At the PBEsol level, monoclinic Sr3MoO6 (P2_1/c) shows a mean electron effective mass of 0.97 electron masses.
According to PBEsol, rhombohedral BaSrScSbO6 (R3) has a mean electron effective mass of 0.61 electron masses.
At the HSE06+D3 level, orthorhombic SeOCl2 (Pca2_1) shows a mean electron effective mass of 1.57 electron masses.
At the HSE06 level, Ga4Al2AsSb5 (C2) (+0.5% biaxial strain in the (001) plane) shows a mean electron effective mass of 0.06 electron masses.
According to M06-SX, orthorhombic thiocarbamide (CH4N2S) (P2_12_12) (at p = 0.5 GPa) has a mean electron effective mass of 1.01 electron masses.
According to PBEsol, trigonal BaAl2Hf2O8 (P-3) has a mean electron effective mass of 0.50 electron masses.
At the r²SCAN+D3(BJ) level, monoclinic C2H6Hg2O6S2 (C2/c) (at p = 6 GPa) shows a mean electron effective mass of 0.74 electron masses.
At the PBEsol+D3 level, orthorhombic elemental sulfur (S) (Cmme) shows a mean electron effective mass of 0.31 electron masses.